First-principles data

r2SCAN with spin–orbit coupling predicts that holes in RbAgF3 (I4/mcm) (remark: The undoped crystal's own electrons and holes change the coefficient by 10 μV/K or more up to 10²¹ per cm³ at 300 K, up to 10²¹ at 600 K and up to 10²¹ at 900 K, and the second set's often at heavier doping and lower temperature too. Those values, of which some even have their sign reversed, hang on the overlap, and on giving electrons and holes the same relaxation time. r2SCAN can close a real gap. HSE06 gives these bands no gap) has a highest power factor over relaxation time (900 K) of 0.30 ×10¹⁰ W/(m K² s).
HSE06 with spin–orbit coupling gives electrons in Sr$_3$Ga$_4$O$_9$ (P-1) a highest power factor over relaxation time (300 K) of 2.6 ×10¹⁰ W/(m K² s), a highest power factor over relaxation time (600 K) of 7.2 ×10¹⁰ W/(m K² s) and a highest power factor over relaxation time (900 K) of 13 ×10¹⁰ W/(m K² s).
r2SCAN with spin–orbit coupling gives electrons in Ca$_2$PtSnO$_6$ (P2$_1$/c) a highest power factor over relaxation time (300 K) of 16 ×10¹⁰ W/(m K² s), a highest power factor over relaxation time (600 K) of 40 ×10¹⁰ W/(m K² s) and a highest power factor over relaxation time (900 K) of 59 ×10¹⁰ W/(m K² s).
HSE06 with spin–orbit coupling predicts that electrons in Sb$_2$S$_3$ (R-3m) has a highest power factor over relaxation time (with a coefficient of at least 100 microvolt per K, 900 K) of 15 ×10¹⁰ W/(m K² s).
HSE06 with spin–orbit coupling gives electrons in CoTaTe$_2$ (P3m1) a highest power factor over relaxation time (300 K) of 36 ×10¹⁰ W/(m K² s), a highest power factor over relaxation time (600 K) of 72 ×10¹⁰ W/(m K² s) and a highest power factor over relaxation time (900 K) of 88 ×10¹⁰ W/(m K² s).
r2SCAN with spin–orbit coupling gives electrons in Zn$_4$(P$_2$S$_6$)$_3$ (C2/m) a highest power factor over relaxation time (300 K) of 6.5 ×10¹⁰ W/(m K² s), a highest power factor over relaxation time (600 K) of 6.6 ×10¹⁰ W/(m K² s) and a highest power factor over relaxation time (900 K) of 5.5 ×10¹⁰ W/(m K² s).
HSE06 with spin–orbit coupling gives holes in α-Na$_2$UO$_4$ a highest power factor over relaxation time (300 K) of 6.7 ×10¹⁰ W/(m K² s), a highest power factor over relaxation time (600 K) of 14 ×10¹⁰ W/(m K² s) and a highest power factor over relaxation time (900 K) of 19 ×10¹⁰ W/(m K² s).
r2SCAN with spin–orbit coupling gives holes in RbCdAuS$_2$ (Pcca) a highest power factor over relaxation time (300 K) of 4.5 ×10¹⁰ W/(m K² s), a highest power factor over relaxation time (600 K) of 12 ×10¹⁰ W/(m K² s) and a highest power factor over relaxation time (900 K) of 21 ×10¹⁰ W/(m K² s).
r2SCAN with spin–orbit coupling gives holes in zinc-blende AlAs (F-43m) a highest power factor over relaxation time (with a coefficient of at least 100 microvolt per K, 300 K) of 9.6 ×10¹⁰ W/(m K² s) and a highest power factor over relaxation time (with a coefficient of at least 100 microvolt per K, 600 K) of 39 ×10¹⁰ W/(m K² s).
r2SCAN with spin–orbit coupling gives holes in Y$_4$Te$_3$S$_4$ (C2/m) a highest power factor over relaxation time (300 K) of 14 ×10¹⁰ W/(m K² s), a highest power factor over relaxation time (600 K) of 19 ×10¹⁰ W/(m K² s) and a highest power factor over relaxation time (900 K) of 19 ×10¹⁰ W/(m K² s).
r2SCAN with spin–orbit coupling predicts that holes in Cu$_2$Ga$_2$Se$_3$S (C2) (remark: The undoped crystal's own electrons and holes change the coefficient by 10 μV/K or more up to 10¹⁸ per cm³ at 900 K, and the second set's often at heavier doping and lower temperature too. Those values hang on the gap, and on giving electrons and holes the same relaxation time. r2SCAN usually makes a gap too narrow. HSE06 gives these bands a gap of 1.51 eV) has a highest power factor over relaxation time (with a coefficient of at least 100 microvolt per K, 300 K) of 10 ×10¹⁰ W/(m K² s).
r2SCAN with spin–orbit coupling predicts that holes in PbFCl-type NdSeF has a highest power factor over relaxation time (300 K) of 6.1 ×10¹⁰ W/(m K² s), a highest power factor over relaxation time (600 K) of 13 ×10¹⁰ W/(m K² s) and a highest power factor over relaxation time (900 K) of 23 ×10¹⁰ W/(m K² s).
HSE06 with spin–orbit coupling predicts that holes in Mg$_2$AlSbO$_6$ (R3) has a highest power factor over relaxation time (300 K) of 19 ×10¹⁰ W/(m K² s), a highest power factor over relaxation time (600 K) of 39 ×10¹⁰ W/(m K² s) and a highest power factor over relaxation time (900 K) of 47 ×10¹⁰ W/(m K² s).
r2SCAN with spin–orbit coupling gives electrons in Cu2ZnSiTe3S (Cm) (remark: The undoped crystal's own electrons and holes change the coefficient by 10 μV/K or more up to 10¹⁸ per cm³ at 600 K and up to 10¹⁹ at 900 K, and the second set's often at heavier doping and lower temperature too. Those values hang on the gap, and on giving electrons and holes the same relaxation time. r2SCAN usually makes a gap too narrow. HSE06 gives these bands a gap of 1.02 eV) a highest power factor over relaxation time (300 K) of 4.4 ×10¹⁰ W/(m K² s), a highest power factor over relaxation time (600 K) of 16 ×10¹⁰ W/(m K² s) and a highest power factor over relaxation time (900 K) of 30 ×10¹⁰ W/(m K² s).
r2SCAN with spin–orbit coupling gives electrons in YSe2 (P21/c) (remark: The undoped crystal's own electrons and holes change the coefficient by 10 μV/K or more up to 10¹⁸ per cm³ at 300 K, up to 10¹⁹ at 600 K and up to 10²⁰ at 900 K, and the second set's often at heavier doping and lower temperature too. Those values, of which some even have their sign reversed, hang on the gap, and on giving electrons and holes the same relaxation time. r2SCAN usually makes a gap too narrow. HSE06 gives these bands a gap of 0.54 eV) a highest power factor over relaxation time (with a coefficient of at least 100 microvolt per K, 300 K) of 2.9 ×10¹⁰ W/(m K² s), a highest power factor over relaxation time (with a coefficient of at least 100 microvolt per K, 600 K) of 6.9 ×10¹⁰ W/(m K² s) and a highest power factor over relaxation time (with a coefficient of at least 100 microvolt per K, 900 K) of 31 ×10¹⁰ W/(m K² s).
HSE06 with spin–orbit coupling gives holes in ordered Ba$_{0.5}$Ca$_{0.5}$As (P-6m2) a highest power factor over relaxation time (with a coefficient of at least 100 microvolt per K, 300 K) of 3.2 ×10¹⁰ W/(m K² s) and a highest power factor over relaxation time (with a coefficient of at least 100 microvolt per K, 600 K) of 13 ×10¹⁰ W/(m K² s).